Formula; Symmetry; Case; Theory; Remark; Result
cesium rubidium calcium antimonide (CsRbCa2Sb2); P4mm; -; PBEsol; -; "lowest optical phonon at the zone centre (negative if imaginary) 45.53 cm⁻¹; mean electronic relative permittivity 6.319; long-wavelength refractive index (mean over directions) 2.514"
cadmium mercury telluride (CdHg5Te6); P3m1; -; r2SCAN; -; lowest optical phonon at the zone centre (negative if imaginary) 14.62 cm⁻¹
Hf2GeN; P63/mmc; ε_biax = +2.4% in the (0001) plane; HSE06; -; lowest optical phonon at the zone centre (negative if imaginary) 65.48 cm⁻¹
α-silver aluminate; -; ε_biax = +0.8% in the (0001) plane; PBEsol; -; "lowest optical phonon at the zone centre (negative if imaginary) 99.91 cm⁻¹; mean lattice thermal conductivity at 300 K 39.28 W/(m K); lattice thermal conductivity across the c axis at 300 K 40.13 W/(m K); lattice thermal conductivity along the c axis at 300 K 37.59 W/(m K); mean lattice thermal conductivity at 300 K with a single isotope of each element 39.72 W/(m K)"
cesium strontium iron oxide (Cs2SrFeO6); Fm-3m; -; PET-OMat-S (machine-learned potential); not the ground state; lowest optical phonon at the zone centre (negative if imaginary) 84.25 cm⁻¹
hafnium tantalum titanium nitride (HfTaTi2N2); Pm; -; PET-MAD-S 1.6 (machine-learned potential); -; lowest optical phonon at the zone centre (negative if imaginary) 110.0 cm⁻¹
AgPdCuSn; I-4m2; -; PBEsol; -; "lowest optical phonon at the zone centre (negative if imaginary) 80.49 cm⁻¹; resistivity from phonons at 300 K (in the basal plane) 10.64 μΩ cm; resistivity from phonons at 300 K (along c) 9.841 μΩ cm; electron-phonon coupling constant λ 0.411; electrons' mean free path at 300 K 9.174 nm"
silver copper aluminum sulfide (AgCuAl2S4); I-42m; -; r2SCAN; -; lowest optical phonon at the zone centre (negative if imaginary) 71.03 cm⁻¹
Na2TaBiO6; R3; -; PBEsol; -; "lowest optical phonon at the zone centre (negative if imaginary) 40.18 cm⁻¹; mean electronic relative permittivity 5.954; long-wavelength refractive index (mean over directions) 2.440; birefringence (extraordinary less ordinary index) 0.046"
intermetallic Ca4AuCu; I422; ε_biax = +1% in the (001) plane; r2SCAN; -; lowest optical phonon at the zone centre (negative if imaginary) -45.54 cm⁻¹
zinc-blende CdS; F-43m; +2.4% uniaxial strain along [111], other dimensions held; PBEsol; -; lowest optical phonon at the zone centre (negative if imaginary) 221.6 cm⁻¹
intermetallic V5Ru; Cmmm; ε_biax = +0.75% in the (100) plane; r2SCAN; -; lowest optical phonon at the zone centre (negative if imaginary) 210.8 cm⁻¹
H3SBr; R3m; +1.5% uniaxial deformation along [1-100]; HSE06+D3; -; lowest optical phonon at the zone centre (negative if imaginary) 106.1 cm⁻¹
Ga4Se3S; P63mc; -1.2% biaxial strain in the (0001) plane; rVV10; -; lowest optical phonon at the zone centre (negative if imaginary) 12.33 cm⁻¹
cesium lithium cadmium selenide (CsLiCdSe2); I-4m2; -; PBEsol; -; "lowest optical phonon at the zone centre (negative if imaginary) 50.13 cm⁻¹; mean electronic relative permittivity 5.373; mean lattice thermal conductivity at 300 K 1.162 W/(m K); lattice thermal conductivity across the c axis at 300 K 1.375 W/(m K); lattice thermal conductivity along the c axis at 300 K 0.736 W/(m K); mean lattice thermal conductivity at 300 K with a single isotope of each element 1.173 W/(m K)"
intermetallic Pd3Cd2; I4/mmm; -; r2SCAN; -; lowest optical phonon at the zone centre (negative if imaginary) 90.88 cm⁻¹